Simulation summary

Calculations on Hf2NbAu (P4/mmm) with DFT (r2SCAN) yield a formation energy of -0.3 eV/atom.
With revTPSS, we obtain for tetragonal MgCu2GeSe4 (I-42m) (remark: doubtful: it includes the strain energy of another functional's geometry) a formation energy of -0.4 eV/atom.
Calculations on LaNi2P2 (I4/mmm) with BEEF-vdW yield a formation energy of -1.0 eV/atom.
With hybrid DFT (HSE06), we obtain for hexagonal Zr4GaSnN2 (P-6m2) (remark: doubtful: it includes the strain energy of another functional's geometry) a formation energy of -1.2 eV/atom.
With DFT-PBEsol, we obtain for hexagonal TiRhAl2 (P-6m2) a formation energy of -0.5 eV/atom.
With DFT (LDA), we obtain for rhombohedral MoV2S6 (R-3) (remark: doubtful: it includes the strain energy of another functional's geometry) a formation energy of -0.9 eV/atom.
Calculations on orthorhombic Ca2CuS3 (Immm) with DFT (r2SCAN) yield a formation energy of -1.6 eV/atom.
With TM, we obtain for monoclinic Ag2H6N2IBr (Pm) a formation energy of -0.4 eV/atom.
With DFT-PBEsol, we obtain for hexagonal CaMg6Sc (P-6m2) a formation energy of 0.0 eV/atom.
With DFT-PBEsol, we obtain for Pt7Au (Fm-3m) a formation energy of 0.0 eV/atom.
With optB86b-vdW, we obtain for monoclinic Rb2CP2 (C2/m) a formation energy of -0.2 eV/atom.
Calculations on orthorhombic ordered Si0.5Sn0.5O2 (Cmmm) with DFT-PBEsol yield a formation energy of -2.2 eV/atom.
With hybrid DFT (HSE06), we obtain for orthorhombic HfZrTi2N4 (Pmmm) (remark: doubtful: it includes the strain energy of another functional's geometry) a formation energy of -1.8 eV/atom.
With DFT (LDA), we obtain for rhombohedral KTlSr2Br6 (R3) a formation energy of -2.0 eV/atom.
With LAK, we obtain for MnFe2Hf3Sb6 (P-31m) (remark: doubtful: it includes the strain energy of another functional's geometry) a formation energy of 0.1 eV/atom.
With hybrid DFT (HSE06), we obtain for hexagonal Rh2Ge (P-62m) (remark: doubtful: it includes the strain energy of another functional's geometry) a formation energy of -0.5 eV/atom.